Simulation summary

compound	space group	case	method	remark	formation energy [eV]
Al2CuAg2	R-3m	neutral Cu interstitial, 35-atom cell, chemical potentials of the pure elements	LDA	doubtful: it includes the strain energy of another functional's geometry	0.11
BiBa4TeO	P21/m	neutral Bi vacancy, 28-atom cell, chemical potentials of the pure elements	GAM	doubtful: it includes the strain energy of another functional's geometry	2.23
Sn5Si7	Pmm2	neutral Si vacancy (site 4 of 7), supercell size: 24 atoms, chemical potential limit: Sn-rich	PET-OMat-S (machine-learned potential)	-	2.23
Ga2AlAsSb2	Pm	neutral Ga vacancy (site 4 of 4), 24-atom cell, from the pure elements	r²SCAN+rVV10	doubtful	2.58
In2Al2NP3	P3m1	neutral N vacancy, 32-atom cell, from the pure elements	r2SCAN	-	0.92
Ti8C2N3	C2/m	neutral N vacancy (site 2 of 2), 26-atom cell, chemical potentials of the pure elements	r2SCAN	-	4.87
ordered Ba0.8Ca0.2F2	I4/m	neutral Ca antisite on the Ba site, 30-atom cell, chemical potentials of the pure elements	TM	doubtful: it includes the strain energy of another functional's geometry	0.42
Al8Au4CaSi	P4mm	neutral Au vacancy (site 3 of 4), 28-atom cell, chemical potentials of the pure elements	AM05	doubtful: it includes the strain energy of another functional's geometry	2.99
AlFe3Y2	R-3m	neutral Y vacancy, 24-atom cell, chemical potentials of the pure elements	r2SCAN	-	1.71
Ag14PdPt	Amm2	neutral Pt antisite on the Ag site (site 2 of 7), 32-atom cell, chemical potentials of the pure elements	r2SCAN	-	-0.18
Sc5Sb4Bi	Immm	neutral Sc interstitial, 30-atom cell, chemical potentials of the pure elements	r2SCAN	-	2.70
RuNbGe	P-6m2	neutral Ru vacancy, 36-atom cell, chemical potentials of the pure elements	r2SCAN	doubtful	2.30
NbTa2HfC4	Pmm2	neutral Ta vacancy (site 1 of 2), 32-atom cell, chemical potentials of the pure elements	PET-MAD-S 1.6 (machine-learned potential)	-	5.29
ordered InP0.125As0.875	Pm	neutral As vacancy (site 5 of 7), 32-atom cell, chemical potentials of the pure elements	r2SCAN	-	2.70
Sn3Ge7Si6	Cm	neutral Sn vacancy (site 2 of 3), 32-atom cell, from the pure elements	PET-MAD-S 1.6 (machine-learned potential)	-	1.90
Pd3Mg2Si	R-3m	neutral Pd antisite on the Si site, 24-atom cell, chemical potentials of the pure elements	HSE06	doubtful: it includes the strain energy of another functional's geometry	1.79